Computed values

We ran HSE06+D3(BJ) on an O vacancy with added 2 H near the interface of amorphous HfO2 on monolayer WSe2 (2.0 angstroms inside the HfO2 (amorphous) from interface 1) (remark: one site in one model) and found that its net spin magnetic moment in charge state +1 is 1 Bohr magnetons and its Hirshfeld spin moment of the Hf atom carrying the most spin, charge state +1 is 0.24 Bohr magnetons.